| Crystal | Symmetry | System | measured | Method | Remark | Result |
|---|---|---|---|---|---|---|
| orthorhombic Sc2Zr2O7(113) | Amm2 | - | - | DFT (r2SCAN) | - | surface energy 1.07 J/m2 |
| triclinic GeIrO3 | P-1 | - | - | DFT (r2SCAN) | - | volume 10.3 Å³/atom |
| rhombohedral Ni6O5F2 | R-3m | - | - | r2SCAN+U+rVV10 | - | shear modulus 57 GPa; Young's modulus 147 GPa |
| monoclinic Co2RuBe3 | C2/m | double counting: fixed, bands: r2scan, kelvin: 600 | - | r2SCAN+DMFT at 600 K with a fixed double counting | - | magnetic ions' share of the states at the poorer edge of the gap by DMFT, taken as 0 if there is no gap or a wide band sets it 0.00 % |
| hexagonal CoRu | P63/mmc | - | - | DFT (r2SCAN) | - | largest atomic moment 1.96 μB; magnetisation 0.00 T; size of the spin polarisation at Fermi level 0.00 %; lead of parallel spins over the best other order -11.9 meV per magnetic atom |
| ZrAs2O5 | P1 | - | - | r2SCAN+rVV10 | - | magnetic moment 0.00 μB/atom |
| cubic Mn2Sc2O7 | Fd-3m | - | - | DFT (r2SCAN) | - | formation energy -2.87 eV/atom |
| Al2C3N6 | R-3c | - | - | a learned potential, on a structure that the potential relaxed and DFT didn't | - | volume by a learned potential, on a structure that it relaxed and DFT didn't 10.49 Å³ per atom; formation energy by a learned potential, on a structure that it relaxed and DFT didn't -0.451 eV per atom; energy above rivals by a learned potential, on a structure that it relaxed and DFT didn't 158 meV per atom |
| monoclinic ScGa5As | Cm | - | - | DFT (r2SCAN) | - | volume 19.9 Å³/atom |
| hexagonal MnSb(10-11) | - | - | - | DFT (r2SCAN) | - | work function 4.06 eV |
| tetragonal TaNi9Ga2(100) | P4/mmm | - | - | DFT (r2SCAN) | - | surface energy 2.55 J/m2 |
| tetragonal Ti2CuSn | I4/mmm | no spin | - | DFT (r2SCAN) | - | volume 16.4 Å³/atom |
| cubic Co2FeSi | Fm-3m | reaction: uptake_S | - | the RPA on a reaction (on r2SCAN's orbitals, with some energies from r2SCAN) | with the correction of another form of a product | energy given off on taking up solid S by the RPA 0.76 eV per S atom |
| hexagonal TiTaN3 | P63/mmc | - | - | DFT (r2SCAN) | - | density 6.63 g/cm³; energy above competing phases 215 meV/atom; cohesive energy 6.66 eV/atom; states at Fermi level 0.18 per eV per atom |
| orthorhombic YFe2SiC | Cmcm | double counting: fixed, bands: pbesol, kelvin: 600 | YFe2SiC (Cmcm): band gap 0 eV (a metal, no gap) | PBEsol+DMFT at 600 K with a fixed double counting, paramagnetic | - | paramagnet's gap by DMFT 0.0 eV; mass enhancement by DMFT 1.90; electronic heat capacity coefficient γ by DMFT, per formula unit 36.2 mJ/(mol K²); paramagnet's largest lasting local moment along one axis by DMFT 0.70 μB; largest instantaneous local moment along one axis by DMFT 1.84 μB |
| MnV4O5 | P63/mmc | - | - | r2SCAN+U | - | formation energy -2.04 eV/atom |
| tetragonal CrRu4Ga3(116) | I4/mmm | - | - | DFT (r2SCAN) | - | work function 4.62 eV |
| Y2ZnGeO6 | P21/c | - | - | DFT (r2SCAN) | - | density 5.23 g/cm³; energy above competing phases 67 meV/atom; cohesive energy 5.86 eV/atom |
| ScTiMn2Ge2 | P-62m | - | - | DFT (r2SCAN) | - | formation energy -0.61 eV/atom |
| orthorhombic LaPt | Cmcm | - | formation enthalpy -199 kJ/mol, or -1.03 eV/atom (298 K, high temperature calorimetry) | DFT (r2SCAN) | - | formation energy -1.27 eV/atom |
| orthorhombic KCaFeRu3P4 | Pmm2 | - | - | DFT (r2SCAN) | - | magnetic moment 0.00 μB/atom |
| tetragonal VMn2 | I4/mmm | - | - | DFT-PBEsol | - | volume 11.1 Å³/atom |
| trigonal InTi4N5 | P-31m | - | - | DFT (r2SCAN) | - | formation energy -1.56 eV/atom |
| tetragonal Sr3Lu2Fe2Nb2As2N6S | I4mm | - | - | DFT (r2SCAN) | - | largest atomic moment 2.85 μB; magnetisation 0.00 T; size of the spin polarisation at Fermi level 0.00 %; lead of parallel spins over the best other order -320 meV per magnetic atom |